First-principles data

Compound & Space group & System & Method & Result \\
\hline
hexagonal CoTe (cobalt(II) telluride) & #194 & (11-20) slab, thickness t = 5.9 Å & PBE & mean nearest-neighbour (NN) spacing 2.500 Å; vertical distance between the film's topmost and bottommost nuclei 4.069 Å; separation of the closest pair of atoms 2.460 Å \\
monoclinic HfTaPtSe$_{6}$ (hafnium tantalum platinum selenide) & #8 & sheet, 2-layer & PBE+D3(BJ) & mean nearest-neighbour (NN) spacing 2.549 Å; thickness between the outermost atoms 9.371 Å; avg. interlayer spacing 6.020 Å \\